When Pd8Cd (space group I4/mmm) is calculated with SCAN+rVV10, the density of states within about 0.2 eV of the Fermi level is 1.287 states/eV per atom.
We ran DFT-PBEsol on CoAu2Sn2 (space group No. 156) and found that its density of states within about 0.2 eV of the Fermi level is 0.467 states/eV per atom, its shear modulus (Hill average) is 25.75 GPa, its Young's modulus (Hill average) is 71.84 GPa, its elastic constant C11 is 154.7 GPa, its elastic constant C12 is 102.5 GPa and its elastic constant C13 is 99.48 GPa.
We ran MS2 on Cu5AgP (space group No. 123) and found that its density of states within about 0.2 eV of the Fermi level is 0.340 states/eV per atom.
When VNi6Si (space group No. 123) is calculated with AM05, the density of states within about 0.2 eV of the Fermi level is 0.764 states/eV per atom.
We ran DFT-PBEsol on BaCu2P2 (space group No. 139) (+2.4% biaxial strain parallel to (100)) and found that its density of states within about 0.2 eV of the Fermi level is 0.489 states/eV per atom, its energy relative to the unstrained cell is 9.576 meV/atom and its mean in-plane stress, positive in tension is 3.417 GPa.
We ran DFT-HSE06 on Co2Cu3Pt3 (space group No. 6) (cell parameters taken from Co2Cu3Ni3) and found that its density of states within about 0.2 eV of the Fermi level is 0.300 states/eV per atom, its spin polarisation near the Fermi level is -21.59 % and its largest spin moment on one atom is 2.181 μB.
When CmPt2 (space group No. 227) (at 6 GPa) is calculated with DFT-PBEsol, the density of states within about 0.2 eV of the Fermi level is 0.496 states/eV per atom and the largest spin moment on one atom is 6.663 μB.
When Nb4W5Mo (space group P4/mmm) (-2.4% uniaxial strain along [100]) is calculated with DFT-r2SCAN, the density of states within about 0.2 eV of the Fermi level is 0.501 states/eV per atom, the energy relative to the unstrained cell is 11.14 meV/atom and the uniaxial stress, positive in tension is -8.925 GPa.
We ran DFT-r2SCAN on Cr4IrRhSi2 (space group No. 115) (remark: doubtful) and found that its density of states within about 0.2 eV of the Fermi level is 0.657 states/eV per atom, its spin polarisation near the Fermi level is 97.28 % and its largest spin moment on one atom is 2.973 μB.
When Y3RhAgPdGa3 (space group No. 174) (+1.5% strain applied along the [11-20] axis) is calculated with rev-vdW-DF2, the density of states within about 0.2 eV of the Fermi level is 0.787 states/eV per atom.
We ran DFT-r2SCAN on Ta4C5 (space group I4/m) (on the lattice of Ta4N5) and found that its density of states within about 0.2 eV of the Fermi level is 0.337 states/eV per atom.
When Hf2FeIr3 (space group No. 65) (-0.75% strain applied along the [001] axis) is calculated with DFT-PBEsol, the density of states within about 0.2 eV of the Fermi level is 0.754 states/eV per atom, the spin polarisation near the Fermi level is -40.55 %, the largest spin moment on one atom is 2.166 μB, the energy relative to the unstrained cell is 0.488 meV/atom and the uniaxial stress, positive in tension is -1.417 GPa.
When VW (space group No. 65) is calculated with MS-B86bl, the density of states within about 0.2 eV of the Fermi level is 0.917 states/eV per atom and the mean Fermi velocity is 4.942 10⁵ m/s.
We ran rev-vdW-DF2 on NbSnPtS6 (space group No. 156) ([1-100]–[11-20] shear strain: +1.12%) and found that its density of states within about 0.2 eV of the Fermi level is 0.273 states/eV per atom, its energy relative to the unstrained cell is 0.448 meV/atom and its shear stress is 0.634 GPa.
When PdAl2F5 (space group No. 123) (cell parameters taken from PdTl2F5) is calculated with DFT-PBEsol, the density of states within about 0.2 eV of the Fermi level is 0.068 states/eV per atom.
We ran r2SCAN+rVV10 on K2Sc2O2TeS (space group No. 25) (cell parameters taken from K2Ga2O2TeS) and found that its density of states within about 0.2 eV of the Fermi level is 0.222 states/eV per atom.